Simulation summary

PBEsol predicts that cerium-doped ZrO₂ in the polar Pca2_1 phase, Ce on 12.5% of cation sites ((111) film, 0% biaxial strain, Zr₂₈Ce₄O₆₄ SQS cell, homogeneous polarization switching via Pbcm with O crossing the cation planes) (remark: not checked against measurements) has a ΔEsw (switching barrier) of 138.3 meV per formula unit, an energy offset of the reversed-polarization state from the starting state, without dopant migration of -0.2 meV per formula unit and a spontaneous polarization Ps (half the switched charge along c) of 71.1 μC cm⁻². r2SCAN predicts that ZrO₂ (polar orthorhombic, No. 29) doped with Ba and Ta on 3.12% and 6.25% of the cation sites respectively (zero stress, single Zr₂₉Ta₂BaO₆₄ SQS, homogeneous polarization switching via Pbcm, O ions crossing the cation planes) (remark: not checked against measurements) has a ΔEsw (switching barrier) of 127.9 meV per formula unit, an energy offset of the reversed-polarization state from the starting state, without dopant migration of -0.2 meV per formula unit and a spontaneous polarization Ps (half the switched charge along c) of 67.8 μC cm⁻². HSE06 on r²SCAN+rVV10 geometries gives Hf₀.₅Zr₀.₅O₂ (polar orthorhombic, No. 29) doped with Mg and Ta on 6.25% and 12.5% of the cation sites respectively (zero pressure, single Hf₁₃Zr₁₃Ta₄Mg₂O₆₄ SQS realization, uniform (no nucleation or domain walls) switching through the tetragonal phase) (remark: not checked against measurements; the tetragonal structure is distorted) a ΔEsw (switching barrier) of 49.4 meV per formula unit. HSE06 on r²SCAN+rVV10 geometries predicts that Hf₀.₅Zr₀.₅O₂ (polar orthorhombic, No. 29) doped with La and W on 6.25% and 3.12% of the cation sites respectively (zero stress, single Zr₁₅Hf₁₄La₂WO₆₄ SQS, homogeneous polarization switching via Pbcm, O ions crossing the cation planes) (remark: not checked against measurements) has a ΔEsw (switching barrier) of 170.2 meV per formula unit.